DFT results

When Ni3Al4 (C2/m) (-1% uniaxial strain along [001]) is calculated with DFT-PBE, the DOS within ~0.2 eV of EF is 0.507 states/eV per atom, the energy difference ΔE with respect to the unstrained lattice is 0.196 meV per atom and the σ_uniaxial (tensile > 0) is -0.457 GPa.

When Cr2GaC MAX phase (-3% uniaxial strain along [1-100]) is calculated with PW91, the DOS within ~0.2 eV of EF is 0.779 states/eV per atom.

When Pt5TlSi (P4/mmm) (+2.25% biaxial strain in the (001) plane) is calculated with PBE+rVV10L, the DOS within ~0.2 eV of EF is 0.564 states/eV per atom.

We ran DFT-PBE on AuHgSn8 (C222) (-1.6% uniaxial strain along [100]) (remark: doubtful) and found that its DOS within ~0.2 eV of EF is 0.365 states/eV per atom.

We ran rev-vdW-DF2 on MoSi2-type Au2Al and found that its DOS within ~0.2 eV of EF is 0.239 states/eV per atom and its ⟨vF⟩ is 11.50 10⁵ m/s.

We ran DFT-PBE on Ba2SbVO6 (P4/mmm) and found that its DOS within ~0.2 eV of EF is 0.274 states/eV per atom, its spin polarization P close to the Fermi level is 80.37 % and its highest spin magnetic moment among all atomic sites is 1.111 μ_B.

We ran DFT (LDA) on B1 ScN (at 15 GPa) and found that its DOS within ~0.2 eV of EF is 0.040 states/eV per atom.

When WMoO6 (P4/mmm) is calculated with DFT (LDA) (remark: doubtful), the DOS within ~0.2 eV of EF is 0.096 states/eV per atom.

When PtPdSi (F-43m) (-1.5% biaxial strain in the (001) plane) is calculated with DFT (LDA), the DOS within ~0.2 eV of EF is 0.342 states/eV per atom and the ⟨vF⟩ is 8.220 10⁵ m/s.

When B2 NiAl (Pm-3m) (+1.5% biaxial strain in the (111) plane) is calculated with DFT-PBE, the DOS within ~0.2 eV of EF is 0.432 states/eV per atom, the ⟨vF⟩ is 6.885 10⁵ m/s, the energy difference ΔE with respect to the unstrained lattice is 5.770 meV per atom and the mean biaxial stress (tension positive) is 5.021 GPa.

We ran vdW-DF-cx on AuCuSn8 (C222) (+1.6% uniaxial strain along [010], other dimensions held) (remark: doubtful) and found that its DOS within ~0.2 eV of EF is 0.475 states/eV per atom.

We ran DFT-PBE on TaHf2 (Fd-3m) and found that its DOS within ~0.2 eV of EF is 2.134 states/eV per atom.